rutile germania (space group P4$_{2}$/mnm, no. 136), nitrogen at the oxygen position, defect charge 0, electron spin 1/2, point symmetry close to C_2v
functional: DD-PBE0 on HSE06 geometries
total net spin on germanium atoms: -0.02 electrons
total net spin on nitrogen atoms: 0.90 electrons
total net spin on oxygen atoms: 0.12 electrons